Computed values

HSEsol predicts that D022 NbAl3 (space group I4/mmm) has a calculated E_g of 0.00 eV. In experiments on NbAl3 (tI8 (Al3Ti type), I4/mmm), the band gap is 0 eV (a metal, no gap).
PET-OMAD-S (machine-learned potential) gives HfWCSi (space group R3m) (at 10 GPa) (remark: doubtful: it relaxed to a cell whose proportions differ from the given one's by over 8%) a volume of 13.3 Å^3/atom.
r2SCAN meta-GGA predicts that Rb2NbBr2I4 (space group #12) (under uniaxial strain of +1.5% in the [100] direction, other dimensions fixed) has a near-Fermi-level density of states (DOS, window half-width ≈ 0.2 eV) of 1.031 states/eV per atom.
MEAM (force field) predicts that Fe4CoNi3 (space group #99) has a Hill shear modulus of 58.99 GPa, an E_VRH of 159.7 GPa, an elastic constant C11 of 318.2 GPa, an elastic constant C12 of 84.26 GPa, an elastic constant C13 of 146.1 GPa and an elastic constant C33 of 244.2 GPa.
r2SCAN meta-GGA predicts that Y3Au2Ag3 (space group #189) has a cell parameter a of 7.463 Å, a c of 3.758 Å, a D_calc of 9.017 g/cm³, a nearest-neighbor distance averaged over all atoms of 2.943 Å, a shortest Y nearest-neighbour distance of 2.959 Å and a d_max from Y to its first coordination shell of 3.381 Å.
DFT (PBEsol) gives Mn3Sn2S2 (space group #166) a formation enthalpy of -0.42 eV per atom.
DFT (PBEsol) gives CeSn (space group #194) a volume of 31.6 Å^3/atom.
PBEsol+SOC predicts that Fe6Co2PdNi (space group P4mm) has a near-Fermi-level density of states (DOS, window half-width ≈ 0.2 eV) of 0.842 states/eV per atom, a largest local spin magnetic moment μ_spin of 2.888 μB and a highest atom-resolved orbital moment m_L in absolute value of 0.074 μB.
mBEEF gives Ca2ZrO2Se2 (space group I4/mmm) a volume of 19.5 Å^3/atom.
EAM (force field) gives PdPtTi2 (space group Pm) (remark: doubtful) a Hill shear modulus of 35.42 GPa, an E_VRH of 98.60 GPa, a Poisson's ratio (Voigt–Reuss–Hill average) of 0.392, a polycrystalline P-wave velocity of 4.452 km/s, a polycrystalline shear wave velocity of 1.876 km/s and a Debye temperature Θ_D from the average sound velocity of 248.6 K.
DFT (PBEsol) predicts that WNi5Al4 (space group P4/mmm) (-3% biaxial strain in the (001) plane) has a near-Fermi-level density of states (DOS, window half-width ≈ 0.2 eV) of 0.579 states/eV per atom and an average in-plane normal stress (+ tensile, − compressive) of -4.988 GPa.
r2SCAN meta-GGA predicts that NaGaCl3Br (space group #8) (under uniaxial strain of -3.6% in the [010] direction, other dimensions fixed) has a nearest-neighbor distance averaged over all atoms of 2.317 Å, a shortest Br nearest-neighbour distance of 2.327 Å and a d_max from Br to its first coordination shell of 2.327 Å.
DFT (PBEsol) gives Co9Se8 (space group Fm-3m) a formation enthalpy of -0.33 eV per atom. In the lab, Co9Se8 (Fm-3m) shows a formation enthalpy of -617.6 kJ/mol (298.15 K, direct synthesis calorimetry).
DFT (PBEsol) predicts that AuPbTeF (space group #129) (in the unit cell of AgPbTeF) has a Hill shear modulus of 17.98 GPa, an E_VRH of 49.05 GPa, an elastic constant C11 of 96.66 GPa, an elastic constant C12 of 44.12 GPa and an elastic constant C13 of 52.59 GPa.
r2SCAN meta-GGA gives BaLi2GeS4 (space group #121) a calculated E_g of 2.58 eV. In experiments on it, the band gap is 3.66 eV (tetragonal).
r2SCAN meta-GGA predicts that BaRuPtO6 (space group P312) has a magnetic moment per atom of 0.22 Bohr magnetons per atom.